First-principles data

## chromium niobate in I41md, #109
r²SCAN+U results
rms atomic displacement of chromium per Cartesian direction at 0 K: 0.036 Å
rms atomic displacement of niobium per Cartesian direction at 0 K: 0.034 Å
rms atomic displacement of oxygen per Cartesian direction at 0 K: 0.053 Å

## Sn3O4 in P42/mbc
r²SCAN results
rms atomic displacement of tin per Cartesian direction at 0 K: 0.037 Å
rms atomic displacement of oxygen per Cartesian direction at 0 K: 0.059 Å

## Ba3TiS5 in I4/mcm, #140
r²SCAN+rVV10 results
rms atomic displacement of barium per Cartesian direction at 0 K: 0.041 Å
rms atomic displacement of titanium per Cartesian direction at 0 K: 0.042 Å
rms atomic displacement of sulfur per Cartesian direction at 0 K: 0.060 Å

## Ni2Ga3 in P-3m1, #164
r²SCAN results
rms atomic displacement of nickel per Cartesian direction at 0 K: 0.041 Å
rms atomic displacement of gallium per Cartesian direction at 0 K: 0.041 Å

## hcp scandium in P63/mmc, #194
r²SCAN results
rms atomic displacement of scandium per Cartesian direction at 0 K: 0.050 Å

## La2W3O12 in C2/c
r²SCAN results
rms atomic displacement of lanthanum per Cartesian direction at 0 K: 0.034 Å
rms atomic displacement of tungsten per Cartesian direction at 0 K: 0.031 Å
rms atomic displacement of oxygen per Cartesian direction at 0 K: 0.062 Å

## MnTi2SbO8 in Cmmm, #65
r²SCAN+U results
rms atomic displacement of manganese per Cartesian direction at 0 K: 0.037 Å
rms atomic displacement of titanium per Cartesian direction at 0 K: 0.040 Å
rms atomic displacement of antimony per Cartesian direction at 0 K: 0.029 Å
rms atomic displacement of oxygen per Cartesian direction at 0 K: 0.054 Å

## ZnVO3 in Pnma
r²SCAN+U results
rms atomic displacement of zinc per Cartesian direction at 0 K: 0.044 Å
rms atomic displacement of vanadium per Cartesian direction at 0 K: 0.038 Å
rms atomic displacement of oxygen per Cartesian direction at 0 K: 0.054 Å